Compound, Case, Theory, Remark, "Surface binding energy of the solute relative to a substitutional site in bulk W, negative for binding, at the most stable site on either fracture surface [eV]"
F at the Σ19 (116)[1-10] symmetric tilt grain boundary in bcc W, one solute atom per 0.62 nm², r²SCAN, not checked against measurements; the host has moments that may be an artifact, -7.25